First-principles data

Task: estimate the HSE12s result for ordered Zr₀.₆Ti₀.₄N (0 1 0) in No. 71 (4.4 Å film) (remark: doubtful).
Answer: D(E) averaged from about 0.2 eV below to about 0.2 eV above E_F 0.413 states/eV per atom

Q: What does HSE03 give for alpha-ZrSi in Pnma?
A: The D(E) averaged from about 0.2 eV below to about 0.2 eV above E_F is 0.213 states/eV per atom.

Task: estimate the TM result for a slab cut parallel to the (110) plane of W₂IrRh (about 8 Å thick).
Answer: D(E) averaged from about 0.2 eV below to about 0.2 eV above E_F 0.958 states/eV per atom

Task: estimate the r2SCAN+rVV10 result for Mg₅Sn₂ (1 1 0) in No. 72 (13.1 Å film).
Answer: D(E) averaged from about 0.2 eV below to about 0.2 eV above E_F 0.308 states/eV per atom

Task: estimate the HSEsol result for PdCuSn (0 0 1) in No. 139 (13.5 Å film) (remark: doubtful).
Answer: D(E) averaged from about 0.2 eV below to about 0.2 eV above E_F 0.435 states/eV per atom

Q: What does PBEsol+SOC give for the (0001) surface of Pd3Cu in P63/mmc (4.4 Å film) (remark: doubtful)?
A: The D(E) averaged from about 0.2 eV below to about 0.2 eV above E_F is 1.424 states/eV per atom.

Task: estimate the DFT (r2SCAN) result for a freestanding sheet of MnGa₂S₄ in No. 160 (2 layers).
Answer: D(E) averaged from about 0.2 eV below to about 0.2 eV above E_F 0.207 states/eV per atom, spin polarisation near the Fermi level 24.98 % and largest atomic spin magnetic moment 4.160 μB

Q: What does DFT (PBEsol) give for LaCuIn₃ in No. 107?
A: The D(E) averaged from about 0.2 eV below to about 0.2 eV above E_F is 0.319 states/eV per atom.

Q: What does hybrid DFT (HSE06) give for NaCl-type InAs (1 1 0) (8.0 Å film)?
A: The D(E) averaged from about 0.2 eV below to about 0.2 eV above E_F is 0.276 states/eV per atom.

Q: What does r2SCAN-L give for NbRu₃Ni₂Al₄ (0 1 0) in No. 38 (6.3 Å film)?
A: The D(E) averaged from about 0.2 eV below to about 0.2 eV above E_F is 0.666 states/eV per atom.

Task: estimate the DFT (r2SCAN) result for MnCo₅ (1 0 1) in No. 123 (9.5 Å film).
Answer: D(E) averaged from about 0.2 eV below to about 0.2 eV above E_F 0.813 states/eV per atom, spin polarisation near the Fermi level -56.93 % and largest atomic spin magnetic moment 3.396 μB

Task: estimate the DFT (PBEsol) result for a (100) film of Ca3Mg2Al7 (about 14 Å thick (on the ordered crystal's own axes), with Cd for the outermost Al) (remark: doubtful: a label or description may not fit the structure that was computed).
Answer: D(E) averaged from about 0.2 eV below to about 0.2 eV above E_F 0.486 states/eV per atom

Task: estimate the r2SCAN+SOC result for Rb (0 0 1) in No. 139 (10.7 Å film) (remark: doubtful).
Answer: D(E) averaged from about 0.2 eV below to about 0.2 eV above E_F 1.104 states/eV per atom

Task: estimate the DFT (r2SCAN) result for CaCu₉Cd₂ (1 0 0) in No. 127 (8.3 Å film).
Answer: D(E) averaged from about 0.2 eV below to about 0.2 eV above E_F 0.336 states/eV per atom

Q: What does DFT (r2SCAN) give for the (001) surface of wilkmanite (Ni3Se4) in C2/m (10.5 Å film)?
A: The D(E) averaged from about 0.2 eV below to about 0.2 eV above E_F is 0.663 states/eV per atom.

Q: What does hybrid DFT (HSE06) give for FeCo₄Ni in No. 156 (remark: doubtful: the run may have ended in a false, metastable or unconverged electronic or spin state)?
A: The D(E) averaged from about 0.2 eV below to about 0.2 eV above E_F is 0.412 states/eV per atom, the spin polarisation near the Fermi level is -51.43 % and the largest atomic spin magnetic moment is 3.030 μB.

Q: What does vdW-DF-cx give for FeB-type TiSi (1 1 0) (4.7 Å film)?
A: The D(E) averaged from about 0.2 eV below to about 0.2 eV above E_F is 0.875 states/eV per atom.

Q: What does DFT (PBEsol) give for MgTi₂Nb (1 1 0) in No. 123 (7.0 Å film)?
A: The D(E) averaged from about 0.2 eV below to about 0.2 eV above E_F is 1.414 states/eV per atom.

Task: estimate the DFT (PBEsol) result for NiTe (112̄0) in No. 160 (10.3 Å film).
Answer: D(E) averaged from about 0.2 eV below to about 0.2 eV above E_F 0.563 states/eV per atom

Q: What does DFT (r2SCAN) give for the (11-20) surface of Hf4InC2Sb in P-6m2 (5.0 Å film)?
A: The D(E) averaged from about 0.2 eV below to about 0.2 eV above E_F is 0.488 states/eV per atom.

Task: estimate the vdW-DF3-opt1 result for La₃N₂S in No. 164.
Answer: D(E) averaged from about 0.2 eV below to about 0.2 eV above E_F 0.234 states/eV per atom

Task: estimate the vdW-DF3-opt2 result for a slab cut parallel to the (110) plane of Sc₂HfGa (about 9 Å thick (on the ordered crystal's own axes)).
Answer: D(E) averaged from about 0.2 eV below to about 0.2 eV above E_F 1.255 states/eV per atom

Task: estimate the DFT (PBEsol) result for Hf₆C₅O (0 1 0) in No. 12 (14.6 Å film).
Answer: D(E) averaged from about 0.2 eV below to about 0.2 eV above E_F 0.331 states/eV per atom

Q: What does r2SCAN+SOC give for the (001) surface of La4Pd2Ag5 in P2/m (8.9 Å film)?
A: The D(E) averaged from about 0.2 eV below to about 0.2 eV above E_F is 0.745 states/eV per atom.

Q: What does DFT (r2SCAN) give for NiCu₂Zn₃ (1 1 0) in No. 123 (5.6 Å film) (remark: doubtful)?
A: The D(E) averaged from about 0.2 eV below to about 0.2 eV above E_F is 0.387 states/eV per atom.

Q: What does rev-vdW-DF2 give for TiZnGa in No. 187?
A: The D(E) averaged from about 0.2 eV below to about 0.2 eV above E_F is 0.432 states/eV per atom and the mean carrier speed at the Fermi energy is 3.438 10⁵ m/s.

Task: estimate the vdW-DF-C09 result for a slab cut parallel to the (010) plane of IrNiO₄ (about 12 Å thick ({110} on the underlying tetragonal axes), with S for the outermost O).
Answer: D(E) averaged from about 0.2 eV below to about 0.2 eV above E_F 0.709 states/eV per atom, spin polarisation near the Fermi level -9.31 % and largest atomic spin magnetic moment 0.783 μB

Task: estimate the SG4 result for YNi₂Zn (0 0 1) in No. 51 (6.5 Å film).
Answer: D(E) averaged from about 0.2 eV below to about 0.2 eV above E_F 0.629 states/eV per atom

Q: What does BEEF-vdW give for the (110) surface of Ta2Ni2GeSi in Pmc21 (9.8 Å film)?
A: The D(E) averaged from about 0.2 eV below to about 0.2 eV above E_F is 0.828 states/eV per atom.

Task: estimate the DFT (PBEsol) result for the (110) surface of Ir2AuZn3 in P4/mmm (6.5 Å film).
Answer: D(E) averaged from about 0.2 eV below to about 0.2 eV above E_F 0.662 states/eV per atom

Task: estimate the DFT (PBEsol) result for the (001) surface of CuAl6 in I4/mmm (13.4 Å film) (remark: doubtful: the k-mesh, or the interpolation on it, may be too coarse).
Answer: D(E) averaged from about 0.2 eV below to about 0.2 eV above E_F 0.482 states/eV per atom

Q: What does r2SCAN+SOC give for Zr₂GaC (112̄0) in No. 160 (9.9 Å film)?
A: The D(E) averaged from about 0.2 eV below to about 0.2 eV above E_F is 0.568 states/eV per atom.